r2SCAN predicts that tetragonal TaMnRh₂ (space group P4/mmm) has a total magnetic moment per atom of 1.14 μB per atom.
PBEsol predicts that hexagonal MgMn₅Se₆ (space group P6̄2m) has a total magnetic moment per atom of 1.98 μB per atom.
HSE03 predicts that trigonal RuCo₂NiSi₂ (space group P3m1) has a total magnetic moment per atom of 0.64 μB per atom.
PBEsol gives tetragonal BaLa₂FeS₅ (space group I4/mcm) (spins antiparallel between neighbouring (101) planes) a total magnetic moment per atom of 0.00 μB per atom.
HSE03 gives monoclinic FeCoPd₄Ni₁₀ (space group C2/m) (under uniaxial strain of +1% in the [010] direction) a total magnetic moment per atom of 0.92 μB per atom.
r2SCAN+D3(BJ) gives Sn3VS3Se5 (space group P3m1) a total magnetic moment per atom of 0.14 μB per atom.
PBEsol predicts that orthorhombic Hf₂ZrVO₈ (space group Pmm2) has a total magnetic moment per atom of 0.08 μB per atom.
mBEEF gives tetragonal TiAlCo₂ (space group P4/mmm) a total magnetic moment per atom of 0.26 μB per atom. In experiments on TiAlCo2 (L2_1, Fm-3m), the saturation moment per atom is 0.175 μB.
r2SCAN gives CaCo5 (space group P6/mmm) (+3.6% shear strain between [11-20] and [1-100]) (remark: doubtful: the cells may be in different spin or electronic states, so their differences needn't come from the stated change) a total magnetic moment per atom of 1.40 μB per atom.
PBE gives La6Cr6P17 (space group Fmm2) a total magnetic moment per atom of 0.00 μB per atom.
HSE06 gives monoclinic Cr₃Pt₇ (space group C2/m) a total magnetic moment per atom of 0.96 μB per atom. When Cr1.2Pt2.8 (alloy, Cu3Au type, Pm-3m) is measured, the saturation moment per atom is 0.44 μB (300 K).
optPBE-vdW gives CrPSiO (space group Pmc21) (spins up-up-down-down) a total magnetic moment per atom of 0.00 μB per atom.